1. amorphous InGaZnO4 of low density (5.53 g/cm³), Zn atom (bonded to 4 O; 3.43 Å from the defect) at an O vacancy holding two H (charge 0; as two H on metals; the missing O was bonded to 1 In, 1 Ga and 1 Zn; nearest metals Zn at 2.6 Å, In at 2.6 Å, Ga at 2.7 Å, Zn at 2.9 Å and Zn at 3.2 Å): r2SCAN meta-GGA (remark: not checked against measurements; a learned potential made the glass; with the core hole its sign may differ) initial-state Zn 1s core-level binding energy shift relative to the Zn average in the defect-free film 0.15 eV, Zn 1s binding energy shift in the initial-state approximation, relative to the same atom without the defect 0.02 eV